At the BEEF-vdW level, Ta incorporated on the Zr sublattice in Sc<sub>3</sub>Zr<sub>3</sub>MnAs<sub>2</sub> (P31m) (1 in 9) shows a DOS near E<sub>F</sub> (about ±0.4 eV) of 1.076 states/eV per atom.
According to r²SCAN, a neutral Si-on-Mn antisite (site 1 of 3) in Mn5Co6Si (Immm) (24-atom cell) has a DOS near E<sub>F</sub> (about ±0.4 eV) of 0.513 states/eV per atom, a spin polarization P close to the Fermi level of 68.94 %, a total magnetic moment per cell of 39 Bohr magnetons and a maximum spin magnetic moment on a single atom of 3.272 Bohr magnetons.
At the r²SCAN level, a neutral Ga vacancy (11-fold site) in ScIr2Ga4 (R-3m) (49-atom cell) shows a DOS near E<sub>F</sub> (about ±0.4 eV) of 0.421 states/eV per atom.
At the LDA level, In incorporated on the Sb sublattice in SbTe<sub>5</sub> (P2/m) (1 in 4) shows a DOS near E<sub>F</sub> (about ±0.4 eV) of 0.439 states/eV per atom.